* RuH(PF$_3$)$_4$(a) → Ru(PF$_3$)$_4$(a) + H(a) on the Ru(0001) facet: harmonic transition-state theory on r2SCAN+rVV10//rev-vdW-DF2 (remark: the same calculation in rev-vdW-DF2 missed its lab check on barriers; a bond is so stretched that an adsorbate may be little more than its pieces) log10 of the forward rate constant in s⁻¹ at 200 °C 12.5, log10 of the forward rate constant in s⁻¹ at 300 °C 12.6, log10 of the forward rate constant in s⁻¹ at 400 °C 12.7
* elementary step SiH$_3$N(CH$_3$)$_2$* → SiH$_2$N(CH$_3$)$_2$* + H* on the Si termination of NiSi$_2$(111) at 8.7 nm⁻² Cl precoverage, A = 1.15 nm²: harmonic transition-state theory on RPBE//rev-vdW-DF2 (remark: the surface itself rearranges; the layer rearranges into a higher form than its reference, and a lower one may exist; may be too fast, as any rise to the separated fragments isn't counted; the reactant is unbound in this method, so this means little) log10 of the forward rate constant in s⁻¹ at 200 °C -12.8, log10 of the forward rate constant in s⁻¹ at 300 °C -8.6, log10 of the forward rate constant in s⁻¹ at 400 °C -5.6
* CoCl$_2$* + H* → CoCl* + HCl* on Co/Si-terminated CoSi(100) with 15.4 H/nm² precoverage, A = 1.17 nm²: harmonic transition-state theory on optB88-vdW//rev-vdW-DF2 (remark: the same calculation in rev-vdW-DF2 missed its lab check on clean surfaces' barriers; no saddle, and the path may rise further) log10 of the forward rate constant in s⁻¹ at 200 °C, per site at unit coverages -1.8, log10 of the forward rate constant in s⁻¹ at 300 °C, per site at unit coverages 0.9, log10 of the forward rate constant in s⁻¹ at 400 °C, per site at unit coverages 2.9
* surface reaction O$_3$* → O$_2$* + O* on the (211) face of rhodium at an initial methylcyclopentadienyl (MeCp) coverage of 1.7 nm⁻², A = 1.78 nm²: harmonic transition-state theory on rev-vdW-DF2 (remark: this method missed its lab check on clean surfaces' barriers; an adsorbed state may be short-lived; it may split as it lands; the layer has a lower arrangement that the search missed; no saddle was found on the path) log10 of the forward rate constant in s⁻¹ at 200 °C 12.0, log10 of the forward rate constant in s⁻¹ at 300 °C 12.3, log10 of the forward rate constant in s⁻¹ at 400 °C 12.5